Computed values

Task: estimate the HSE06 with spin–orbit coupling result for the junction between Si$_{1-x}$Ge$_{x}$ (x = 0.21875) and Si$_{1-x}$Ge$_{x}$ (x = 0.6875) on Si$_{0.75}$Ge$_{0.25}$(001).
Answer: electron barrier from the first layer into the second 0.223 eV, hole barrier from the first layer into the second -0.476 eV, calculated first layer's gap 1.02 eV and calculated second layer's gap 0.771 eV

Q: What does HSE06 with spin–orbit coupling give for the junction between Hg$_{x}$Zn$_{1-x}$Te (x = 0.0625) and Zn$_{x}$Cd$_{1-x}$Se (x = 0.375) on InP(001)?
A: The electron barrier from the first layer into the second is -1.20 eV, the hole barrier from the first layer into the second is 1.00 eV, the calculated first layer's gap is 1.81 eV and the calculated second layer's gap is 1.62 eV.